Calculated properties

We ran TASK on a Ga vacancy near the interface of Al2O3 on GaN(0001) (1.6 Å into the GaN from interface 2, the N face, (000-1), of GaN against Al2O3, at a site bonded to 4 N) (remark: one site in one model; one charge is only metastable; the defect moves or rebonds away from this site; not converged with the cell's size; the same calculation in HSE06 missed its lab check) and found that its +4/+3 trap level above the GaN valence band edge is -0.24 eV.

We ran HSE06 hybrid DFT on an O vacancy in the near-interface region of SiO2 on polar-face GaN (1.2 Å into the amorphous SiO2 from interface 1, the Ga face, (0001), of GaN against SiO2, at a site bonded to 1 Ga + 1 Si) (remark: one site in one model; a metastable level; this method missed its lab check) and found that its +2/+1 trap level above the GaN valence band edge is 2.62 eV, its distance below the GaN CBM of the Fermi level at which charge states +2 and +1 have equal formation energy is 0.59 eV, its +2/+1 CTL referenced to the VBM of amorphous SiO2 is 3.66 eV, its (+2/+1) charge transition level below the CBM of amorphous SiO2 is 3.81 eV, its +1/0 trap level above the GaN valence band edge is 2.04 eV and its distance below the GaN CBM of the Fermi level at which charge states +1 and 0 have equal formation energy is 1.17 eV.

We ran r2SCAN meta-GGA on an N vacancy in the near-interface region of Si3N4 on polar-face GaN (5.5 Å into the amorphous Si3N4 from interface 1, the Ga face, (0001), of GaN against Si3N4, at a site bonded to 3 Si) (remark: one site in one model; one charge is only metastable; the defect moves or rebonds away from this site; the same calculation in HSE06 missed its lab check) and found that its +1/0 trap level above the GaN valence band edge is 2.44 eV.